Calculated properties

Q: What does LDA give for a (100)-oriented U<sub>2</sub>Ni<sub>2</sub>Sn surface (P4/mbm, no. 127) (13.3 Å film)?
A: The E<sub>vac</sub> − E<sub>F</sub> is 3.72 eV.

Q: What does r2SCAN+SOC give for a (001)-oriented Zr<sub>3</sub>Au<sub>2</sub>Zn<sub>4</sub> surface (C2/m, no. 12) (7.0 Å film)?
A: The E<sub>vac</sub> − E<sub>F</sub> is 4.12 eV.

Task: estimate the OFR2 result for the (101) surface of CoNi4Si10 (I4/m) (9.1 Å film).
Answer: E<sub>vac</sub> − E<sub>F</sub> 4.89 eV

Q: What does optPBE-vdW give for a (11-20)-cut slab of Ge<sub>3</sub>C (about 7 Å thick ({110} on the underlying cubic axes))?
A: The E<sub>vac</sub> − E<sub>F</sub> is 4.61 eV.

Task: estimate the BEEF-vdW result for a (110)-oriented MgScRhZn surface (F-43m, no. 216) (6.8 Å film).
Answer: E<sub>vac</sub> − E<sub>F</sub> 4.02 eV

Q: What does r2SCAN+SOC give for the (11-20) surface of BaRh2Zn (R-3m) (4.4 Å film) (remark: doubtful)?
A: The E<sub>vac</sub> − E<sub>F</sub> is 3.70 eV.

Task: estimate the r²SCAN result for a neutral Se vacancy in a sheet of VSe<sub>2</sub> (36-atom cell) (remark: doubtful).
Answer: E<sub>vac</sub> − E<sub>F</sub> 5.40 eV

Q: What does GGA-PBEsol give for a (100)-oriented FrK<sub>2</sub>CrO<sub>4</sub> surface (I-42m, no. 121) (15.9 Å film)?
A: The E<sub>vac</sub> − E<sub>F</sub> is 2.37 eV.